1. ordered Sr0.5Ca0.5O (P-6m2), under uniaxial strain of -1% in the [1-100] direction: GGA-PBEsol mean transverse normal strain 0.249 %
2. CuPt-ordered Ga2AsSb (R3m), -1% uniaxial strain along [1-100]: GGA-PBE mean transverse normal strain 0.234 %